DFT results

Calculations on monoclinic K2S2O5 in #11 with r2SCAN (remark: without LO-TO splitting) yield an ω_max(Γ) of 1177 cm-1.
Calculations on Nb2Pt in I4/mcm (+1.6% biaxial strain in the (001) plane, other dimensions held) with LDA yield a calculated energy gap of 0.00 eV. As measured, unstrained Nb2Pt (P42/mnm) has a band gap of 0 eV (a metal, no gap).
Calculations on Pd5Sn in C2/m with r2SCAN yield a V/N of 15.6 Å³/atom.
With LDA, we obtain for trigonal LiInTe2 in #164 (-0.75% axial strain in the [11-20] direction) a V/N of 25.1 Å³/atom.